When LaCuSb (I4₁md, no. 109) is calculated with DFT (PBEsol), the frequency of the lowest Γ-point optical mode (negative values denote imaginary frequencies) is 48.02 cm⁻¹.
When BeHgGeSe4 (I-4) is calculated with r2SCAN meta-GGA, the frequency of the lowest Γ-point optical mode (negative values denote imaginary frequencies) is 50.99 cm⁻¹.
We ran r2SCAN meta-GGA on LiSrP (P6̄m2, no. 187) (under biaxial strain of -1.2% in the (112̄0) plane) and found that its frequency of the lowest Γ-point optical mode (negative values denote imaginary frequencies) is 140.4 cm⁻¹.
We ran DFT (PBEsol) on Y₂LaCu (P4mm, no. 99) and found that its frequency of the lowest Γ-point optical mode (negative values denote imaginary frequencies) is 70.32 cm⁻¹.
We ran HSE12s+SOC on ordered Sr₀.₅Ca₀.₅AuGa (P3̄m1, no. 164) and found that its frequency of the lowest Γ-point optical mode (negative values denote imaginary frequencies) is 54.37 cm⁻¹.
We ran PET-OMat-S (machine-learned potential) on Sc₄SiSeS₂ (P2/m, no. 10) and found that its frequency of the lowest Γ-point optical mode (negative values denote imaginary frequencies) is 119.4 cm⁻¹.
When Zr₂ReRh (P4/mmm, no. 123) is calculated with MACE-MPA-0 (machine-learned potential), the frequency of the lowest Γ-point optical mode (negative values denote imaginary frequencies) is 107.2 cm⁻¹.
We ran HSE06+D3(BJ) on SnPt₂S₄Se₂ (P3m1, no. 156) ([11̄00] axis strained by +3%, remaining dimensions unchanged) and found that its frequency of the lowest Γ-point optical mode (negative values denote imaginary frequencies) is 27.00 cm⁻¹.
We ran r2SCAN meta-GGA on HfGa2Al3 (P-4m2) and found that its frequency of the lowest Γ-point optical mode (negative values denote imaginary frequencies) is 97.44 cm⁻¹.
When CaMg5As4 (P-3m1) (-1.5% biaxial strain in the (10-10) plane) is calculated with MACE-MPA-0 (machine-learned potential), the frequency of the lowest Γ-point optical mode (negative values denote imaginary frequencies) is 59.05 cm⁻¹.
We ran BEEF-vdW on hexagonal-diamond germanium ([0001]–[112̄0] shear strain: +3%) and found that its frequency of the lowest Γ-point optical mode (negative values denote imaginary frequencies) is 61.52 cm⁻¹.
When ordered Mg₀.₄Cd₀.₂Hg₀.₄Te (R3m, no. 160) is calculated with DFT (PBEsol), the frequency of the lowest Γ-point optical mode (negative values denote imaginary frequencies) is 17.37 cm⁻¹.
We ran r2SCAN meta-GGA on Y₂SnSe (R3̄m, no. 166) and found that its frequency of the lowest Γ-point optical mode (negative values denote imaginary frequencies) is 119.0 cm⁻¹.
We ran DFT (PBEsol) on W₈Hg (I4/mmm, no. 139) and found that its frequency of the lowest Γ-point optical mode (negative values denote imaginary frequencies) is 63.31 cm⁻¹.
When CaAl₂SnO₆ (R3, no. 146) is calculated with SevenNet-0 (machine-learned potential), the frequency of the lowest Γ-point optical mode (negative values denote imaginary frequencies) is 172.4 cm⁻¹.
When AuCuIn₂Te₄ (I4̄2m, no. 121) is calculated with r2SCAN meta-GGA, the frequency of the lowest Γ-point optical mode (negative values denote imaginary frequencies) is 25.56 cm⁻¹.
When Al₂WO₆ (P3̄1m, no. 162) (under biaxial strain of -1.2% in the (0001) plane) is calculated with DFT (PBEsol), the frequency of the lowest Γ-point optical mode (negative values denote imaginary frequencies) is 262.5 cm⁻¹, the mean electronic dielectric constant ε_∞ is 5.292, the n_∞ (orientational average) is 2.300 and the n_e − n_o is 0.216.
We ran r2SCAN meta-GGA on YSc2InN (P4/mmm) (+0.75% uniaxial strain along [110]) and found that its frequency of the lowest Γ-point optical mode (negative values denote imaginary frequencies) is 112.2 cm⁻¹.
When ScYO₃ (P2₁/m, no. 11) is calculated with r2SCAN meta-GGA, the frequency of the lowest Γ-point optical mode (negative values denote imaginary frequencies) is -47.73 cm⁻¹, the mean electronic dielectric constant ε_∞ is 3.943 and the n_∞ (orientational average) is 1.986.
We ran Stillinger-Weber (force field) on ordered Cd₀.₆Zn₀.₄Se₀.₆S₀.₂Te₀.₂ (Cm, no. 8) (under uniaxial strain of -1% in the [010] direction) and found that its frequency of the lowest Γ-point optical mode (negative values denote imaginary frequencies) is 59.60 cm⁻¹.
When Na₃LuCl₆ (R3, no. 146) is calculated with PET-MAD-S 1.6+D3(BJ) (machine-learned potential), the frequency of the lowest Γ-point optical mode (negative values denote imaginary frequencies) is 78.66 cm⁻¹.
When ordered Ba₀.₈Ca₀.₂Te (I4/mmm, no. 139) (in the unit cell of Sr₄CaTe₅) is calculated with HSE06 hybrid DFT, the frequency of the lowest Γ-point optical mode (negative values denote imaginary frequencies) is 23.94 cm⁻¹.
We ran EAM (force field) on TaPt₅ (C2/m, no. 12) (under biaxial strain of -3% in the (001) plane) and found that its frequency of the lowest Γ-point optical mode (negative values denote imaginary frequencies) is 72.72 cm⁻¹.
When Mg₄Zn₂S₄TeSe (Cm, no. 8) ([001]–[010] shear strain: +4.5%) is calculated with PET-OMat-S (machine-learned potential), the frequency of the lowest Γ-point optical mode (negative values denote imaginary frequencies) is 60.19 cm⁻¹.